Ru (space group P63/mmc), ordered alloy with W on 1 of 16 Ru sites, neutral Ru15W cell of symmetry P-6m2, in tension along [0001], other stresses relaxed | DFT-r2SCAN | relative change in volume ΔV/V_0 under 14.1% tensile strain 8.2 % | relative change in volume ΔV/V_0 under 14.4% tensile strain 8.4 % | relative change in volume ΔV/V_0 under 15% tensile strain 8.7 %
β-ZrF4(100), ligand transfer F* + Zn(C2H5)2 → C2H5* + ZnF(C2H5), which hands C2H5 to a top Zr atom (originally bonded to 6 F), 1.54 nm² cell | ωB97M-V//r²SCAN+rVV10 (remark: not checked against measurements) | binding energy of the reactant on the surface before reaction (negative if bound) -0.51 eV | overall reaction energy, separated reactants to separated products 0.83 eV
a-Si:H with 10 at.% H (H₁₂Si₁₀₈ model), reaction Si-H + CH3OH → Si-OCH3 + H2 of one molecule with one Si-H bond, mean value for 3 representative bonds | r²SCAN+rVV10 (remark: this method missed its lab check on reaction energies; a learned potential made the glass; some cells of the glass have a lower form) | E(reacted glass) + E(gas-phase by-product) − E(pristine glass) − E(gas-phase reactant) -0.02 eV
elementary step Mo((CH₃)₃CN)2Cl₂* → Mo(CH₃C(CH₂)(CH₃)N)((CH₃)₃CN)Cl₂* + H* on an Zn-precovered (14.3 nm⁻²) Mo(110) slab, periodic surface cell of 1.75 square nanometres | harmonic transition-state theory on rev-vdW-DF2 (remark: this method missed its lab check on clean surfaces' barriers; an adsorbed state may be short-lived; may be too fast, as any rise to the separated fragments isn't counted) | log10 of the forward rate constant in s⁻¹ at 200 °C -4.2 | log10 of the forward rate constant in s⁻¹ at 300 °C -1.3 | log10 of the forward rate constant in s⁻¹ at 400 °C 0.8
reaction CN* → C* + N* on Al/Cu-terminated θ-CuAl2(101) | optB88-vdW//rev-vdW-DF2 (remark: not checked against measurements; the surface itself rearranges) | reaction energy with each species adsorbed separately -0.78 eV
the reactant complex of the gas-phase abstraction Rh(EtCp)(cod) + H → Rh(cyclo[CH2CH2CHCHCH2CHCHCH])(EtCp) + H2, doublet; cod: 1,5-cyclooctadiene | ωB97M-V//ωB97X-D3(BJ) (remark: not checked against measurements) | H − H(separated reactants) at 298 K 0.6 kJ/mol
reaction NiCp(NO)* → Ni(cyclo[CCHCHCHCH])(NO)* + H* on Ni-terminated δ-Ni2Si(100) (axes b < a < c) precovered with 5.7 CH3 per nm², periodic surface cell of 1.05 square nanometres | RPBE//rev-vdW-DF2 (remark: the layer rearranges into a higher form than its reference, and a lower one may exist; the reactant is unbound in this method, so this means little) | barrier height from the adsorbed reactant to the transition state 1.15 eV
Ni(PF₃)₄ on the Al/Ni-terminated (110) surface of NiAl at an initial H coverage of 11.0 atoms nm⁻², periodic surface cell of 1.64 square nanometres | optB88-vdW//rev-vdW-DF2 (remark: the same calculation in rev-vdW-DF2 missed its lab check on clean surfaces) | surface binding energy of the adsorbate, E_b (negative if bound) -0.74 eV | weakening of adsorption relative to the clean surface (positive if weaker) -0.11 eV
amorphous Si₃N₄ (NH₂: 4.3 nm⁻², NH: 4.3 nm⁻²), O atom (in a molecule with no bond to the surface; bonded to H and C; accepting an H bond from N, donating an H bond to N) of intact adsorbed acetic acid, at a coverage of 0.86/nm² | PBEsol ΔSCF on r²SCAN+rVV10 geometries (remark: not checked against measurements; one small patch, and a learned potential made the glass; the surface is metastable, as it has a lower form) | change in oxygen 1s binding energy from that of oxygen bonded to hydrogen and carbon in AcOH vapor -3.25 eV
P substituting for Cu at the metastable form of the coincidence interface of Al-terminated θ-CuAl2(001) with Ta-terminated WC-type TaN(0001), most stable site, one solute atom per 1.08 nm², matched at 3:15 surface cells, rotated by 15°, TaN strained by 0.1% and -3.7% | DFT-r2SCAN (remark: an idealized interface, with no sites tried inside the TaN; the clean interface may be only metastable) | shortest P-Cu distance from the solute 2.26 angstrom | shortest P-Ta distance from the solute 2.55 angstrom | shortest P-Al distance from the solute 2.67 angstrom | V_Vor(P solute) 15.3 Å³
Ir(111) surface with a 1/4 ML (2×2) oxygen overlayer in fcc hollow sites, surface Ir atom (bonded to 9 Ir, and to S of the adsorbate; 1.0 Å below the adsorbate-free surface's top heavy atom) beside intact adsorbed SOCl2, at a coverage of 0.98/nm² | r²SCAN ΔSCF on r²SCAN+rVV10 geometries (remark: at best metastable, as a reacted form is lower) | Ir 4f7/2 core-level binding energy (CLBE, Fermi-level reference, aligned to one measured peak) 60.63 eV | Ir 4f7/2 core-level shift with respect to the substrate line -0.18 eV | initial-state component of the Ir 4f7/2 binding energy shift with respect to the substrate line -0.39 eV | screening component of the substrate-referenced iridium 4f7/2 binding-energy shift 0.21 eV
palladium silicide (space group P6̄2m), substitutional Nb on the Si site (NbSi), energetically preferred site among the inequivalent ones | RPBE on r²SCAN geometries (remark: not checked against measurements) | defect formation energy of dissolved Nb, chemical potentials fixed by bulk Nb and bulk Si 1.88 eV
α-cristobalite SiO₂(101) surface with a single-silanol density of 4.9 nm⁻², reaction O-AlMeCl* + NH3 → O-AlCl(NH2)* + CH4 (co-reactant's ligand exchange; following O-H* + AlMe2Cl → O-AlMeCl* + CH4; the grafted Al is bonded to one O and one OH of the surface), 1.63 nm² simulation cell | transition-state theory on ωB97M-V//r²SCAN+rVV10 (remark: r2SCAN+rVV10 missed its lab check on barriers) | base-10 logarithm of the per-site rate (s⁻¹, per free site) of barrier crossing from the gas at 1 Torr and 300 °C -1.0 | base-10 logarithm of the per-site rate (s⁻¹, per free site) of barrier crossing from the gas at 1 Torr and 400 °C -0.6 | log k (base 10, s⁻¹) referenced to the adsorbed state, T = 100 °C -6.7 | log k (base 10, s⁻¹) referenced to the adsorbed state, T = 200 °C -2.9 | log k (base 10, s⁻¹) referenced to the adsorbed state, T = 300 °C -0.3 | log k (base 10, s⁻¹) referenced to the adsorbed state, T = 400 °C 1.4
substitutional N on the O site in amorphous Ga-Zn-O (Ga:Zn = 1:1), O site, first coordination shell in the undefected structure: 2 Ga (1.86, 1.87 Å) + 1 Zn (1.93 Å) | DD-PBE0 (remark: a learned potential made the glass; not checked against measurements, and a related check on crystals missed; one site in one model) | reaction energy ΔE for V_O (charge 0) + ½N₂ → filled site (charge -1) with E_F at the conduction band minimum (negative if favourable) -0.42 eV | reaction energy ΔE for V_O (charge +2) + ½N₂ → filled site (charge -1) with E_F at the conduction band minimum (negative if favourable) -2.71 eV
amorphous InZnO_x (In/Zn = 1/2), O atom (bonded to 2 In and 2 Zn; 2.86 Å from the defect) at an O vacancy holding two H (charge 0; as two H on metals; the missing O was bonded to 1 In and 3 Zn; nearest metals Zn at 1.9 Å, Zn at 2.0 Å, In at 2.1 Å, Zn at 2.7 Å and Zn at 2.9 Å) | LAK on r²SCAN geometries (remark: such values missed their lab check; a learned potential made the glass) | ¹⁷O C_Q 1.95 MHz
acidic W–O hydrolysis (cluster: WO₂(OH)-OWO₂OH, model for: WO₃, etchant: aq. H₃O⁺), 1 further explicit water, etchant at 1 mol/L, hydrolysis | PBE0-D3(BJ)/SMD//B3LYP-D4 (remark: this method missed its lab check; the change with temperature is unreliable; rough, as its top isn't a saddle; the metal has fewer neighbors than in many solids, so may react far more easily than its film; the metal may hold too few waters; with so few waters the barrier may be far off; ωB97M-V's barriers on metals are below measured ones; forms with a further bridge, which can be much lower, were left out) | lg(k/s⁻¹) per bond from Eyring theory at 80 °C and c(etchant) = 1 mol/L 3.4 | lg(k/s⁻¹) per bond from Eyring theory at 160 °C and c(etchant) = 1 mol/L 3.5
a-InGaZnO (In:Ga:Zn = 4:1:1), In atom (bonded to 6 O; to 5 O without the defect; 3.92 Å from the defect) at an O vacancy holding one H (charge -1; as H on metal; the missing O was bonded to 4 In; nearest metals In at 1.9 Å, In at 1.9 Å, In at 2.2 Å, In at 2.7 Å and In at 3.9 Å) | DFT-r2SCAN (remark: such values missed their lab check, which had only other elements; a learned potential made the glass; it may ionize in a larger cell; metals trap two of the electrons, and in HSE06 such forms are almost never as stable as charge +1) | nuclear quadrupole interaction constant C_Q(¹¹⁵In) -198 MHz | quadrupole asymmetry parameter η 0.47
wurtzite AlN (space group P63mc), Ru on Al's site, charge -2, spin 3/2, about C3v symmetry, nucleus: Al with 4 N at 1.88 to 1.89 Å, 5.23 Å from the atom with the most spin | DFT-HSE06 | quadrupole coupling constant C_Q(²⁷Al) -0.28 MHz | atomic spin population (Voronoi partitioning) 0.002 electrons | s-projected spin magnetization within the atom's PAW sphere 0.001 electrons | N_p↑ − N_p↓ in the atom's PAW sphere 0.001 electrons
Br-substituted GaN(0001) (5.7 NH₂ replaced per nm², top Ga initially 75% NH₂-capped and 25% NH₃-capped), in-plane supercell area: 1.05 nm2 | r²SCAN+rVV10 (remark: a rebuilt layer, which a real surface needn't reach; the polar slab has an unscreened field) | E_HOMO of the slab's top half (vs. vacuum level) -6.76 eV | local LUMO energy in the slab's upper half (vacuum level as zero) -3.53 eV
Si dangling bond (backed by three Si) with added NH2 near the interface of nitrided SiO2 on Si(001), 1.4 Å deep in Si, measured from interface 1 | HISS (remark: one site in one model; the site was built around H, so may be tight; a lower structure may be missing; its depth differs with its charge; not checked against measurements) | E_pass with N₂ and H₂ molecules, E_F at midgap of Si, negative means exothermic -2.46 eV | passivation reaction energy ΔE_r (products minus reactants, NH₃ source, 1/2 H₂ by-product, E_F at mid-gap of Si) -1.23 eV
TaN (space group P-6m2), P trapped at a vacancy of N, P next to 6 Ta and 8 N | r²SCAN+rVV10 on rescaled r²SCAN geometries (remark: not checked against measurements; the small cell strains the interstitial, raising its energy) | E_b of interstitial P to the vacancy (no ZPE, E_b > 0 for attraction) 9.24 eV | P–vacancy binding energy (relative to interstitial P, positive for attraction, with r2SCAN ZPE correction) 9.24 eV
gaseous Cu(acac)(PH3), name: (acetylacetonato)(phosphine)copper | binary-encounter-Bethe (BEB) theory on G0W0 levels//ωB97X-D3(BJ) (remark: not checked against measurements) | total electron ionization cross section at 50 eV 23.0 Å² | total electron ionization cross section at 70 eV 24.8 Å² | total electron ionization cross section at 100 eV 24.7 Å² | total electron ionization cross section at 200 eV 20.8 Å² | total electron ionization cross section at 500 eV 13.0 Å² | total electron ionization cross section at 1000 eV 8.15 Å²
a-InGaZnO (In:Ga:Zn = 1:2:1), O atom (bonded to 2 Ga and 2 Zn; 3.38 Å from the defect) at an O vacancy holding two H (charge +2; as one H on metal and a hydroxyl; the missing O was bonded to 2 Ga and 1 Zn; nearest metals Ga at 1.7 Å, Zn at 2.1 Å, Ga at 2.9 Å, Ga at 3.1 Å and Zn at 3.3 Å) | DFT-r2SCAN (remark: not checked against measurements; a learned potential made the glass; includes a lasting rearrangement of the glass; without the cell's charged background, about 0.2 eV higher per unit of positive charge; with the core hole its sign may differ) | initial-state O 1s core-level binding energy shift relative to the O average in the defect-free film 0.07 eV | defect-induced initial-state shift in the O 1s binding energy of the same atom 0.27 eV
cleavage of the Si–Ge bond by aqueous F⁻ in the Si(GeH₃)(OH)₂-GeH₃ cluster model of SiGe, 1 M etchant, 2 more waters treated explicitly, associative channel | PBE0-D3(BJ)/SMD//B3LYP-D4 (remark: this method missed its lab check) | ΔG of the reactant complex vs. separated reactants (25 °C) -3.3 kJ/mol | first transition-state free energy referenced to the reactants at infinite separation (silicon–fluorine bond formation, 25 °C) 26.5 kJ/mol | Gibbs energy change from the separated reactants to the first intermediate (adduct) at 25 °C 12.3 kJ/mol | G(TS2) − G(separated reactants) for the Si–Ge bond-breaking step at 25 °C 16.2 kJ/mol | Gibbs energy of the 2nd intermediate with respect to the infinitely separated reactants at 25 °C (bond ruptured, new group attached to the centre) -3.7 kJ/mol | ΔG(separated reactants → H-transfer TS3) at 25 °C 1.7 kJ/mol
dimerized Si(100) slab (2×1 reconstruction, one terminal H per dimer atom), band of the skeletal bend at C bonded to three C and Ru (the higher in wavenumber of 2 such; 2 modes per cell) at the reacting site after the step Si-H* + Ru(EtCp)(dmpd) → Si-Ru(EtCp)* + Hdmpd (dmpd = 2,4-dimethylpentadienyl), slab model with a cell area of 1.2 nm² | r²SCAN+rVV10 (remark: the product may have lower forms) | proportion of the band due to the named motion 32 %
F interstitial in amorphous In-Ga-Zn-O (In:Ga:Zn = 1:1:2), site where it relaxes to a fluoride ion in the -1 charge state, F coordinated to Ga (1.91 Å) and In (2.22 Å), Fermi level at the CBM, relative to ½F₂ | DFT-r2SCAN (remark: a learned potential made the glass; not checked against measurements; one site in one model; includes a lasting rearrangement of the glass) | charged-state formation energy (q = -1) -3.32 eV
antipolar Pbca phase of HfO₂ with Eu substituted on 12.5% of the cation sites and 3.12% of the O sites vacant for charge compensation, no applied stress, one SQS realization with cell contents Hf₂₈Eu₄O₆₂ | DFT (LDA) (remark: not checked against measurements) | pseudocubic short-axis length 5.011 angstrom | intermediate pseudo-cubic cell parameter 5.074 angstrom | max(a_pc, b_pc, c_pc) 5.207 angstrom
oxygen interstitial (O_i) in the vicinity of the SiO₂–4H-SiC(112̄0) interface, 0.4 Å into the amorphous SiO2 from interface 2, bonded to 1 C + 2 Si at charge 0, bonded to 2 Si at charge -2, Fermi level at the VBM of 4H-SiC, against O2 molecules | DFT-HSE06 (remark: one site in one model; its rebonding leaves an atom further out short of a bond; not checked against measurements) | ΔH_f (q = -2) 4.48 eV
substitutional Mg on Si sites at the (131) twin boundary in C54 TiSi₂, 2.74 solute atoms per nm², with a the shortest axis and c the longest | LAK + Landauer transport (remark: the same calculation in r2SCAN missed its lab check on pure metals' clean boundaries; may not be converged) | change in specific resistance relative to the clean grain boundary -0.13 fΩ m² | area-specific resistance 1.77 fΩ m² | electron reflection coefficient R (mean) 52.7 % | areal Landauer conductance 0.2971 ×10¹⁵ S/m²
lone Mg adatom on bare wurtzite ZnO(101̄0) | transition-state theory on rev-vdW-DF2 with r²SCAN+rVV10's prefactor (remark: the same calculation in r2SCAN+rVV10 missed its lab check on barriers; the adatom is metastable, as it's lower once it enters or rearranges the surface) | Γ_hop per path in the second easiest direction at 25 °C 2.4e-09 s⁻¹ | Γ_hop per path in the second easiest direction at 100 °C 7.3e-05 s⁻¹ | Γ_hop per path in the second easiest direction at 250 °C 9.8 s⁻¹ | Γ_hop per path in the second easiest direction at 400 °C 6900 s⁻¹
2H-WSe₂ (space group P63/mmc) with N replacing 1% of the Se atoms (3.2×10²⁰ cm⁻³), layered bulk crystal, periodic neutral dopants, pristine r2SCAN+rVV10 cell, no SOC | TASK on r²SCAN+rVV10 geometries (remark: not checked against measurements; its carriers are neither clearly free nor bound; the valence band edge is ill-defined) | calculated mean height above the valence band edge of the minority-spin impurity band in the forbidden gap 0.14 eV | calculated lower edge of the minority-spin impurity band in the gap relative to the VBM 0.11 eV | calculated top of the spin-down (minority) in-gap impurity band, referenced to the valence band top 0.21 eV | minority-spin in-gap impurity band filling 10 % | N character of the minority-spin in-gap impurity band 11 % | weight of the minority-spin in-gap impurity band on the neighbors of N 14 %
bilayer of HfSSe (S-Hf-Se from the bottom) on HfSSe (Se-Hf-S from the bottom) sliding from AcB CbA to AcB AcB stacking, registry given bottom first, anions in caps | optB86b-vdW (remark: not checked against measurements; sensitive to the choice of valence shells) | interlayer binding energy (in AcB AcB stacking) 21.64 meV/Å² | sliding barrier (out of AcB AcB stacking) 28.06 meV per unit cell | sliding barrier per area (out of AcB AcB stacking) 2.407 meV/Å² | sliding barrier (out of AcB CbA stacking) 3.25 meV per unit cell | peak interlayer shear stress (out of AcB AcB stacking) 449 MPa